Calculated properties

PW91 predicts that L10 TiRh ((001) plane strained biaxially by +1.2%) has a density of states N(E) averaged over approximately E_F ± 0.2 eV of 1.300 states/eV per atom, an avg. Fermi velocity v_F of 3.436 10⁵ m/s and a mean in-plane stress σ_∥ (positive = tensile) of 1.455 GPa.

PBE+D2 predicts that intermetallic FeCoPdNi (space group Pmmm) has a density of states N(E) averaged over approximately E_F ± 0.2 eV of 0.720 states/eV per atom, a spin polarisation in the vicinity of the Fermi level of -61.14 % and a maximum local spin moment of 2.907 μ_B.

r²SCAN+rVV10 predicts that Nb₄CN₂ (space group I4/mmm) has a density of states N(E) averaged over approximately E_F ± 0.2 eV of 0.425 states/eV per atom.

r²SCAN+rVV10 predicts that sodium molybdenum oxide (NaMoO₃) (space group Pm3̄m) (remark: doubtful) has a density of states N(E) averaged over approximately E_F ± 0.2 eV of 0.202 states/eV per atom.

DFT (PBEsol) predicts that cobalt palladium nickel germanide (CoPdNi₂Ge₄) (space group Pm) ((001) plane strained biaxially by -3.6%) has a density of states N(E) averaged over approximately E_F ± 0.2 eV of 0.337 states/eV per atom, a strain energy of 27.77 meV atom⁻¹ and a mean in-plane stress σ_∥ (positive = tensile) of -9.125 GPa.

r2SCAN meta-GGA gives intermetallic CeIr₅ (space group P6/mmm) a density of states N(E) averaged over approximately E_F ± 0.2 eV of 1.128 states/eV per atom.

GFN1-xTB (tight binding) predicts that niobium molybdenum sulfide (NbMoS₄) (space group P6̄m2) (at 1.5 gigapascals) has a density of states N(E) averaged over approximately E_F ± 0.2 eV of 0.734 states/eV per atom.

r2SCAN meta-GGA gives Ga₂AsBi (space group P4̄m2) a density of states N(E) averaged over approximately E_F ± 0.2 eV of 0.373 states/eV per atom and an avg. Fermi velocity v_F of 10.36 10⁵ m/s.

vdW-DF predicts that Fe2CoNiB4 (space group Pm) has a density of states N(E) averaged over approximately E_F ± 0.2 eV of 0.492 states/eV per atom, a spin polarisation in the vicinity of the Fermi level of -55.35 % and a maximum local spin moment of 0.892 μ_B.

DFT (PBEsol) predicts that BaTi2HfO6 (space group P4/mmm) has a density of states N(E) averaged over approximately E_F ± 0.2 eV of 0.450 states/eV per atom.

DFT (PBEsol) gives intermetallic Ti₂Au₃In₃ (space group Amm2) a density of states N(E) averaged over approximately E_F ± 0.2 eV of 0.656 states/eV per atom.

DFT (PBE) gives intermetallic MoCo₃ (space group Pm3̄m) a density of states N(E) averaged over approximately E_F ± 0.2 eV of 0.943 states/eV per atom, an avg. Fermi velocity v_F of 2.263 10⁵ m/s, a spin polarisation in the vicinity of the Fermi level of -1.31 %, a maximum local spin moment of 0.144 μ_B, a Voigt–Reuss–Hill shear modulus of 144.6 GPa and an E_VRH of 365.8 GPa.

DFT-LDA predicts that cobalt monoboride (CoB) (space group Pnma) ((001) plane strained biaxially by +1.6%) (remark: doubtful) has a density of states N(E) averaged over approximately E_F ± 0.2 eV of 0.192 states/eV per atom.

DFT (PBE) gives intermetallic Mg₆AlSn (space group P6̄m2) (+2.25% biaxial (112̄0) strain at constant perpendicular cell length) a density of states N(E) averaged over approximately E_F ± 0.2 eV of 0.395 states/eV per atom, a strain energy of 6.451 meV atom⁻¹ and a mean in-plane stress σ_∥ (positive = tensile) of 1.966 GPa.

DFT (PBE) gives tantalum niobium carbide (TaNb₂C₃) (space group Immm) ((001) plane strained biaxially by +2%) a density of states N(E) averaged over approximately E_F ± 0.2 eV of 0.343 states/eV per atom.

SCAN predicts that titanium mononitride (TiN) (space group Fm3̄m) (cell parameters taken from TiC) has a density of states N(E) averaged over approximately E_F ± 0.2 eV of 0.444 states/eV per atom and an avg. Fermi velocity v_F of 6.866 10⁵ m/s.

DFT (PBE) gives GaB2N2Sb (space group P3m1) a density of states N(E) averaged over approximately E_F ± 0.2 eV of 0.148 states/eV per atom.

r2SCAN meta-GGA predicts that an atomically thin sheet of NbTeSe has a density of states N(E) averaged over approximately E_F ± 0.2 eV of 0.985 states/eV per atom.

optB88-vdW gives WReS₃Se (space group P3m1) a density of states N(E) averaged over approximately E_F ± 0.2 eV of 0.485 states/eV per atom, a spin polarisation in the vicinity of the Fermi level of 15.05 % and a maximum local spin moment of 0.455 μ_B.

DFT (PBE) predicts that TaGeSi (space group I4mm) (cell parameters taken from WGeSi) has a density of states N(E) averaged over approximately E_F ± 0.2 eV of 0.269 states/eV per atom.

r2SCAN meta-GGA predicts that Si₅CGe₄ (space group R3m) (uniaxial strain ε = +1% along [0001]) has a density of states N(E) averaged over approximately E_F ± 0.2 eV of 0.054 states/eV per atom, a strain energy of 1.212 meV atom⁻¹ and a uniaxial stress σ (positive in tension) of 2.076 GPa.

DFT-LDA predicts that titanium monocarbide (TiC) (space group Fm3̄m) (cell parameters taken from HfC) has a density of states N(E) averaged over approximately E_F ± 0.2 eV of 0.178 states/eV per atom and an avg. Fermi velocity v_F of 5.183 10⁵ m/s.

DFT-LDA gives an atomically thin sheet of CuAlPBr (-0.5% in-plane biaxial strain) (remark: doubtful) a density of states N(E) averaged over approximately E_F ± 0.2 eV of 0.583 states/eV per atom.

PBEsol+U gives bismuth iron scandium oxide (Bi₂FeScO₆) (space group P4/mmm) a density of states N(E) averaged over approximately E_F ± 0.2 eV of 0.492 states/eV per atom, a spin polarisation in the vicinity of the Fermi level of -76.80 % and a maximum local spin moment of 2.063 μ_B.